First-principles data

Calculations on a 2D sheet of 4H-GaSe (3 layers) with PBE+D4 yield an electron affinity of 3.96 eV. Experiment gives GaSe (phase not stated) an electron affinity of 3.35 eV.
With optB88-vdW, we obtain for Se substituting for S (next to 1 Hf and 2 Pt) in HfPtS2Te2 (Pm) (1 in 8) a density of states within about 0.4 eV of the Fermi level of 0.202 states/eV per atom.
With HSE03, we obtain for GaAl$_{5}$P$_{6}$ (P3m1, #156) a theoretical widest gap near the Fermi level of 2.265 eV and a theoretical gap between filled and empty levels of 2.265 eV.
Calculations on a (110)-oriented film of InSb (about 9 Å thick, with P for the outermost Sb) with DFT (LDA) yield an ionization energy of 5.05 eV.
With WC, we obtain for TaNbC2 (R-3m) a density of states within about 0.4 eV of the Fermi level of 0.343 states/eV per atom.
Calculations on B3 ZnO with DFT (LDA) yield a theoretical band gap of 0.51 eV. Experiment gives it a band gap of 3.27 eV (zinc blende).
Calculations on Zr$_{5}$ScVTe$_{2}$ (Amm2, #38) with PET-MAD-S 1.6 (machine-learned potential) yield a volume of 21.7 Å³/atom.
Calculations on a neutral O interstitial in Zn3CdSn2O8 (Pm) (28-atom cell) with HSE06@PBE yield a theoretical widest gap near the Fermi level of 2.482 eV and a theoretical gap between filled and empty levels of 2.482 eV.
With HSEsol, we obtain for a freestanding sheet of Pb2SeSO6 a theoretical band gap of 4.83 eV.
Calculations on a 2D sheet of Zn$_{2}$PBr (R3m, #160) (2 layers) with PBE+D3(BJ) (remark: doubtful) yield an ionization energy of 4.06 eV.
With DFT-PBEsol, we obtain for the neutral point defect $\mathrm{V_{Ga}}$ (next to 3 N and 1 P) in Ga$_{2}$NP (R3m, #160) (28-atom cell) a density of states within about 0.4 eV of the Fermi level of 0.226 states/eV per atom.
Calculations on O substituting for N (next to 2 Nb and 4 Zr) in ZrNbN2 (Pmma) (25% O) with DFT-PBEsol yield a density of states within about 0.4 eV of the Fermi level of 0.310 states/eV per atom.